Calculated properties

Within r2SCAN, HfNi6Ge4 (space group P-6m2) is found to have a per-atom electron population of the occupied Hf(5d) states of 3.1, a mean energy of the filled hafnium 5d states measured from the Fermi level of -2.99 eV, a per-atom electron population of the occupied Ni(3d) states of 8.9, a mean energy of the filled nickel 3d states measured from the Fermi level of -2.31 eV, a per-atom electron population of the occupied Ge(4s) states of 1.4 and a mean energy of the filled germanium 4s states measured from the Fermi level of -9.87 eV.
LaHfAs2 (space group R-3m) was studied in r2SCAN, where its per-atom electron population of the occupied As(4p) states equals 3.8 and its mean energy of the filled arsenic 4p states measured from the Fermi level equals -3.30 eV.
Within r2SCAN, YAg2In (space group P63/mmc) is found to have a per-atom electron population of the occupied In(5p) states of 2.6 and a mean energy of the filled indium 5p states measured from the Fermi level of -2.40 eV.
Within r²SCAN+U, BaCo2(PO4)2 (space group P-3) is found to have a per-atom electron population of the occupied Ba(5p) states of 6.0, an occupied Ba 5p band centre relative to the VBM of -11.11 eV, a per-atom electron population of the occupied Co(3d) states of 7.2, an occupied Co 3d band centre relative to the VBM of -2.27 eV, a per-atom electron population of the occupied P(3p) states of 1.0 and an occupied P 3p band centre relative to the VBM of -5.58 eV.
Within r²SCAN+U, CsLaCuO3 (space group C2/m) is found to have a per-atom electron population of the occupied Cs(5p) states of 5.9, an occupied Cs 5p band centre relative to the VBM of -8.25 eV, a per-atom electron population of the occupied La(5d) states of 1.2, an occupied La 5d band centre relative to the VBM of -2.62 eV, a per-atom electron population of the occupied La(4f) states of 0.2 and an occupied La 4f band centre relative to the VBM of -1.60 eV.
La3CuIn3 (space group C2/m) was studied in r2SCAN, where its per-atom electron population of the occupied In(5s) states equals 1.2, its mean energy of the filled indium 5s states measured from the Fermi level equals -5.38 eV, its per-atom electron population of the occupied In(5p) states equals 2.3 and its mean energy of the filled indium 5p states measured from the Fermi level equals -1.45 eV.
Within r2SCAN, Gd6WO12 (space group R-3) is found to have a per-atom electron population of the occupied O(2p) states of 4.9 and an occupied O 2p band centre relative to the VBM of -1.98 eV.
PdTiF6 (space group R-3) was studied in r2SCAN, where its per-atom electron population of the occupied Pd(4d) states equals 8.2, its occupied Pd 4d band centre relative to the VBM equals -1.32 eV, its per-atom electron population of the occupied Ti(3d) states equals 1.7, its occupied Ti 3d band centre relative to the VBM equals -4.60 eV, its per-atom electron population of the occupied F(2p) states equals 5.5 and its occupied F 2p band centre relative to the VBM equals -3.54 eV.
Sc4CPS2 (space group P2/m) was studied in r2SCAN, where its per-atom electron population of the occupied Sc(3d) states equals 1.8, its mean energy of the filled scandium 3d states measured from the Fermi level equals -3.48 eV, its per-atom electron population of the occupied C(2p) states equals 3.5, its mean energy of the filled carbon 2p states measured from the Fermi level equals -2.34 eV, its per-atom electron population of the occupied P(3p) states equals 4.0 and its mean energy of the filled phosphorus 3p states measured from the Fermi level equals -3.41 eV.
C22H28N6O8Zn (space group P-1) was studied in r²SCAN+rVV10, where its per-atom electron population of the occupied C(2p) states equals 2.7, its occupied C 2p band centre relative to the VBM equals -4.84 eV, its per-atom electron population of the occupied O(2p) states equals 4.9 and its occupied O 2p band centre relative to the VBM equals -3.29 eV.
La4PdAl (space group P21/m) was studied in r2SCAN, where its per-atom electron population of the occupied La(5d) states equals 2.3, its mean energy of the filled lanthanum 5d states measured from the Fermi level equals -1.40 eV, its per-atom electron population of the occupied La(4f) states equals 0.1, its mean energy of the filled lanthanum 4f states measured from the Fermi level equals -1.24 eV, its per-atom electron population of the occupied Pd(4d) states equals 9.2 and its mean energy of the filled palladium 4d states measured from the Fermi level equals -3.35 eV.
CuZnSn2As4 (space group I-4) was studied in r²SCAN+rVV10, where its per-atom electron population of the occupied Sn(5p) states equals 2.2, its per-atom electron population of the occupied As(4s) states equals 1.7, its mean energy of the filled arsenic 4s states measured from the Fermi level equals -10.77 eV, its per-atom electron population of the occupied As(4p) states equals 3.9 and its mean energy of the filled arsenic 4p states measured from the Fermi level equals -2.80 eV.